{"formula": "hydroxylated h-La2O3(0001) with 10.0 OH nm⁻²", "case": "HfCl4 adsorbed on a full inhibitor layer of butanethiol (bound by BuSH + OH* → C4H9S* + H2O; 5.8 per nm²), 1.20 nm² cell", "xc": "rev-vdW-DF2//r²SCAN+rVV10", "remark": "not checked against measurements; the slab has a lower form; the surface has many forms, and lower ones may exist", "molecular ΔE_ads (negative for binding) [eV]": -0.31}
{"formula": "bare TiN(100)", "case": "reaction [C4H9S]* + Y(MeCp)3 → MeCp* + [C4H9S]Y(MeCp)2 (Y(MeCp)3 = tris(methylcyclopentadienyl)yttrium) at a full inhibitor layer of butanethiol (bound by BuSH → C4H9S* + ½ H2; 5.6 per nm²), less one molecule per cell,, 1.78 nm² cell, gas at 10 Pa", "xc": "transition-state theory on r²SCAN+rVV10", "remark": "not checked against measurements; from a constrained structure, not a true saddle; its electronic state is in doubt; the reference layer relaxed to a lower form; with estimated vibrations", "Arrhenius activation energy E_a with the adsorbed state as initial state, T = 250 °C [eV]": 4.29, "log10 of the pre-exponential factor for the reaction from the adsorbed state in s⁻¹ at 250 °C": 12.0, "log10 of the surface reaction rate constant relative to the adsorbed state, k in s⁻¹, T = 250 °C": -29.4}
{"formula": "amorphous HfO2 with 6.7 OH per nm²", "case": "reaction [C2H5O]* + Hf(MeCp)2Me(OMe) → Me* + [C2H5O]Hf(MeCp)2(OMe) (Hf(MeCp)2Me(OMe) = methoxo(methyl)bis(methylcyclopentadienyl)hafnium) at a full inhibitor layer of ethanol (bound by EtOH + OH* → C2H5O* + H2O; 5.9 per nm²), 1.19 nm² cell", "xc": "r²SCAN+rVV10", "remark": "one patch of a glass that a learned potential made", "shorter forming-or-breaking Hf-O distance at the TS [Å]": 2.35, "d_long(Hf-O) of the reacting pairs at the TS [Å]": 2.43, "shorter forming-or-breaking C-Hf distance at the TS [Å]": 2.42, "d_long(C-Hf) of the reacting pairs at the TS [Å]": 2.56}
{"formula": "bare Ru(10-10)", "case": "reaction Hf(NMe2)4 → C8H23HfN4* + H* (by C-H scission; Hf(NMe2)4 = tetrakis(dimethylamido)hafnium) at a full inhibitor layer of (dimethylamino)trimethylsilane (bound by SiMe3(NMe2) → SiC5H14N* + ½ H2; 2.2 per nm²), less one molecule per cell,, 0.92 nm² cell, gas at 10 Pa", "xc": "transition-state theory on r²SCAN+rVV10", "remark": "not checked against measurements; assumes that the H is carried off; crowded by its periodic images; its electronic state is in doubt; r2SCAN+rVV10's magnetism here may be an artefact; with estimated vibrations", "log₁₀ of the net reaction rate per surface site (s⁻¹) at 150 °C, side reactions ignored": 4.0, "log₁₀ of the net reaction rate per surface site (s⁻¹) at 250 °C, side reactions ignored": 2.4, "log₁₀ of the net reaction rate per surface site (s⁻¹) at 350 °C, side reactions ignored": 1.0}
{"formula": "bare NiSi(010), in the setting Pnma, whose b is the shortest axis", "case": "bis(ethylcyclopentadienyl)ruthenium adsorbed on a full inhibitor layer of aniline (bound by aniline → C6H6N* + H*; 2.7 per nm²), less one molecule per cell,, 1.13 nm² cell", "xc": "rev-vdW-DF2//r²SCAN+rVV10", "remark": "not checked against measurements; crowded by its periodic images; the slab has a lower form", "molecular ΔE_ads (negative for binding) [eV]": -1.16}
{"formula": "Mo(110) + (2×1)-O(3-fold hollow) at θ = 1/2", "case": "reaction [C4H9S]* + MoO2Cl2 → Cl* + [C4H9S]MoO2Cl at a full inhibitor layer of butanethiol (bound by BuSH → C4H9S* + ½ H2; 5.0 per nm²), 1.82 nm² cell, gas at 10 Pa", "xc": "transition-state theory on rev-vdW-DF2//r²SCAN+rVV10", "remark": "not checked against measurements; from a constrained structure, not a true saddle; the separated products may be too high; the top may be a constrained point on the way into the layer; with estimated vibrations", "log₁₀ of the net reaction rate per surface site (s⁻¹) at 250 °C, side reactions ignored": -11.0, "log₁₀ of the net reaction rate per surface site (s⁻¹) at 400 °C, side reactions ignored": -8.7, "log₁₀ of the net reaction rate per surface site (s⁻¹) at 550 °C, side reactions ignored": -7.1}
{"formula": "amorphous Al2O3 bearing 7.2 fluorine atoms per square nanometer", "case": "reaction Ru(PhEt)(Et-chd) → Ru(PhEt)* + Et-chd (Ru(PhEt)(Et-chd) = (1-ethyl-1,4-cyclohexadiene)(ethylbenzene)ruthenium), 1.11 nm² cell, gas at 10 Pa", "xc": "transition-state theory on ωB97M-V//r²SCAN+rVV10", "remark": "r2SCAN+rVV10 missed its lab check on sticking probabilities; a higher saddle may lie on the way; a lower path may exist; crowded by its periodic images; one patch of a glass that a learned potential made; the saddle may be that of another motion; the slab has a lower form", "Arrhenius activation energy E_a with the adsorbed state as initial state, T = 250 °C [eV]": 2.18, "log10 of the surface reaction rate constant relative to the adsorbed state, k in s⁻¹, T = 250 °C": -5.4, "log10 of the backward rate constant (s⁻¹) at 250 °C": 8.5, "log10 of the reaction probability at 250 °C": -10.7}
{"formula": "β-Si3N4(0001) with 6.0 Cl and 6.0 NH per nm²", "case": "reaction Ru(dmbd)(CO)3 → Ru(dmbd)(CO)2* + CO (Ru(dmbd)(CO)3 = tricarbonyl(2,3-dimethylbutadiene)ruthenium), 1.50 nm² cell", "xc": "rev-vdW-DF2//r²SCAN+rVV10", "remark": "r2SCAN+rVV10 missed its lab check on barriers", "activation barrier from the adsorbed state [eV]": 1.66, "ΔE‡ relative to the separated reactants [eV]": 1.25}
{"formula": "clean (110) surface of NiAl", "case": "reaction Ru(tmm)(CO)3 → Ru(tmm)(CO)2* + CO* (Ru(tmm)(CO)3 = tricarbonyl(trimethylenemethane)ruthenium), 0.92 nm² cell", "xc": "r²SCAN+rVV10", "remark": "this method missed its lab check on barriers; a higher saddle may lie on the way; a lower path may exist; the adsorbed molecule has a nearly broken bond", "activation barrier from the adsorbed state [eV]": 0.86}
{"formula": "germanium (100) surface, 2×1 dimer reconstruction, with one hydrogen atom on each dimer atom", "case": "reaction Ge-H* + PH2(tBu) → Ge-PH(tBu)* + H2 (PH2(tBu) = (tert-butyl)phosphine), 1.28 nm² cell, gas at 10 Pa", "xc": "transition-state theory on rev-vdW-DF2//r²SCAN+rVV10", "remark": "this method missed its lab check on sticking probabilities; with estimated vibrations", "log₁₀ of the net reaction rate per surface site (s⁻¹) at 150 °C, side reactions ignored": -16.8, "log₁₀ of the net reaction rate per surface site (s⁻¹) at 250 °C, side reactions ignored": -13.7, "log₁₀ of the net reaction rate per surface site (s⁻¹) at 350 °C, side reactions ignored": -11.5, "log₁₀ of the net reaction rate per surface site (s⁻¹) at 450 °C, side reactions ignored": -9.9}
{"formula": "amorphous WO3 surface bearing 4.1 OH groups per square nanometer, a model of the native oxide on W metal", "case": "reaction C5H13O3Si* + H* → C5H14O3Si at a full inhibitor layer of trimethoxy(propyl)silane (bound by Si(nPr)(OMe)3 + H* → SiC5H13O2* + CH4O; 2.0 per nm²), 1.46 nm² cell", "xc": "transition-state theory on ωB97M-V//r²SCAN+rVV10", "remark": "r2SCAN+rVV10 missed its lab check on layers' densities and losses; one patch of a glass that a learned potential made; other bonds change too; the reference surface relaxed to a lower form", "log₁₀ of the net reaction rate per surface site (s⁻¹) at 150 °C, side reactions ignored": -11.6, "log₁₀ of the net reaction rate per surface site (s⁻¹) at 250 °C, side reactions ignored": -6.9, "log₁₀ of the net reaction rate per surface site (s⁻¹) at 350 °C, side reactions ignored": -3.7, "log₁₀ of the net reaction rate per surface site (s⁻¹) at 450 °C, side reactions ignored": -1.4}
{"formula": "a-SiO2 with an OH site density of 4.1 sites/nm²", "case": "reaction O-H* + Ru(EtCp)(NC4H4) → O-Ru(EtCp)* + pyrrole (Ru(EtCp)(NC4H4) = (ethylcyclopentadienyl)(pyrrolyl)ruthenium) at a full inhibitor layer of (dimethylamino)trimethylsilane (bound by SiMe3(NMe2) + H* → SiC3H9* + C2H7N; 2.8 per nm²), less one molecule per cell,, 1.45 nm² cell, gas at 10 Pa", "xc": "transition-state theory on rev-vdW-DF2//r²SCAN+rVV10", "remark": "not checked against measurements; from a constrained structure, not a true saddle; one patch of a glass that a learned potential made; the slab has a lower form; the top may be a constrained point on the way into the layer; with estimated vibrations", "Arrhenius activation energy E_a with the adsorbed state as initial state, T = 250 °C [eV]": 1.09, "log10 of the surface reaction rate constant relative to the adsorbed state, k in s⁻¹, T = 250 °C": 1.3, "log10 of the backward rate constant (s⁻¹) at 250 °C": 7.4, "log10 of the reaction probability at 250 °C": -11.7}
{"formula": "bare Cu(100)", "case": "tricarbonyl(trimethylenemethane)ruthenium adsorbed on a full inhibitor layer of butanethiol (bound by BuSH → C4H9S* + ½ H2; 5.9 per nm²), 1.01 nm² cell", "xc": "rev-vdW-DF2//r²SCAN+rVV10", "remark": "not checked against measurements", "molecular ΔE_ads (negative for binding) [eV]": -0.29}
{"formula": "clean (110) facet of W", "case": "reaction ZrCl4 → ZrCl3* + Cl* at a full inhibitor layer of aniline (bound by aniline → C6H6N* + ½ H2; 2.7 per nm²), 1.48 nm² cell, gas at 10 Pa", "xc": "transition-state theory on optB88-vdW//r²SCAN+rVV10", "remark": "not checked against measurements; with estimated vibrations", "log10 of the forward rate per site in s⁻¹ at 250 °C, ignoring the reverse reaction": 4.2}
{"formula": "wz-CoO(0001) with 5.7 bridging OH nm⁻², as a model of the native oxide on cobalt", "case": "reaction Ru(acac)2(CO)2 → Ru(acac)(CO)2* + acac* (Ru(acac)2(CO)2 = bis(acetylacetonato)dicarbonylruthenium), 1.40 nm² cell", "xc": "optB88-vdW//r²SCAN+rVV10", "remark": "r2SCAN+rVV10 missed its lab check on barriers; a lower path may exist; this method nearly closes the oxide's gap", "ΔE‡ relative to the separated reactants [eV]": 0.11}
{"formula": "silicon (100) surface, 2×1 dimer reconstruction, with one hydrogen atom on each dimer atom", "case": "reaction Ru(acac)2(CO)2 → Ru(acac)(CO)2* + acac* (opening one of the surface's Si-Si bonds; Ru(acac)2(CO)2 = bis(acetylacetonato)dicarbonylruthenium), 2.36 nm² cell, gas at 10 Pa", "xc": "transition-state theory on r²SCAN+rVV10", "remark": "this method missed its lab check on sticking probabilities; a higher saddle may lie on the way; a lower path may exist; the saddle may be that of another motion; with estimated vibrations", "log10 of the pre-exponential factor for the reaction from the adsorbed state in s⁻¹ at 250 °C": 12.8, "log10 of the surface reaction rate constant relative to the adsorbed state, k in s⁻¹, T = 250 °C": -2.5}
{"formula": "clean (0001) facet of Co", "case": "reaction CoCp2 → C10H9Co* + H* (by C-H scission; CoCp2 = bis(cyclopentadienyl)cobalt) at a full inhibitor layer of acetic acid (bound by AcOH → C2H3O2* + ½ H2; 6.8 per nm²), 1.47 nm² cell", "xc": "rev-vdW-DF2//r²SCAN+rVV10", "remark": "not checked against measurements; an unconfirmed saddle; its electronic state is in doubt; the inhibitors move aside, over an unknown barrier", "ΔE‡ relative to the separated reactants [eV]": 2.33, "activation barrier from the adsorbed state [eV]": 2.61, "ΔE_TS, inhibited minus uninhibited surface, each at its best site [eV]": 3.38}
{"formula": "bare c-TaN(100) (distorted)", "case": "reaction aniline → NHPh* + H* (by N-H scission, with the H going to the surface's N), 1.54 nm² cell", "xc": "r²SCAN+rVV10", "remark": "a structure isn't fully relaxed; the ideal slab's distortion is peculiar to this cell", "Bader net atomic charge of the reacting Ta at the saddle point [e]": 1.89, "Bader net atomic charge of the reacting H at the saddle point [e]": 0.49}
{"formula": "Si0.5Ge0.5(100):OH,H with OH on Si and H on Ge in each dimer, alternating sides along the row", "case": "reaction O-H* + MoCl5 → O-MoCl4* + HCl, 1.22 nm² cell", "xc": "optB88-vdW//r²SCAN+rVV10", "remark": "not checked against measurements; one random arrangement of the alloy", "ΔE_rxn (separated reactants → adsorbed products) [eV]": -1.33, "ΔE_r for non-interacting reactants going to non-interacting products [eV]": -0.95, "by-product desorption energy [eV]": 0.37}
{"formula": "a-MoO3 surface (4.1 OH nm⁻²) representing the native oxide of molybdenum", "case": "reaction [C4H12NSi]* + Ru(tmm)(CO)3 → [C4H12NSi]Ru(tmm)(CO)2* + CO (Ru(tmm)(CO)3 = tricarbonyl(trimethylenemethane)ruthenium) at a full inhibitor layer of bis(dimethylamino)dimethylsilane (bound by SiMe2(NMe2)2 + H* → SiC4H12N* + C2H7N; 2.0 per nm²), 1.46 nm² cell, gas at 10 Pa", "xc": "transition-state theory on HSE06-D3(BJ)//r²SCAN+rVV10", "remark": "not checked against measurements; an unconfirmed saddle; one patch of a glass that a learned potential made; with estimated vibrations", "log₁₀ of the net reaction rate per surface site (s⁻¹) at 150 °C, side reactions ignored": -16.2, "log₁₀ of the net reaction rate per surface site (s⁻¹) at 250 °C, side reactions ignored": -13.2, "log₁₀ of the net reaction rate per surface site (s⁻¹) at 350 °C, side reactions ignored": -11.2}
{"formula": "amorphous Ta2O5 with 4.7 OH per nm², carrying the product of O-H* + MoOF4 → O-MoOF3* + HF", "case": "reaction MoOF3* + H2 → MoHOF2* + HF, 1.27 nm² cell", "xc": "ωB97M-V//r²SCAN+rVV10", "remark": "not checked against measurements; one patch of a glass that a learned potential made; the precursor's own reaction is doubtful; the slab has a lower form", "ΔE_rxn (separated reactants → adsorbed products) [eV]": 1.13, "ΔE_r for non-interacting reactants going to non-interacting products [eV]": 1.32, "by-product desorption energy [eV]": 0.19}
{"formula": "amorphous TiO2 with 4.1 OH per nm², carrying the product of O-H* + Ru(C6H6)(chd) → O-Ru(C6H6)(chd·H)*", "case": "reaction Ru(C6H6)(chd·H)* + H2 → RuH(C6H6)(chd·H)* + H* (with that H on an atom that held the fragment), 1.46 nm² cell", "xc": "rev-vdW-DF2//r²SCAN+rVV10", "remark": "not checked against measurements; a lower path may exist; one patch of a glass that a learned potential made", "activation barrier from the adsorbed state [eV]": 1.19, "ΔE‡ relative to the separated reactants [eV]": 1.09}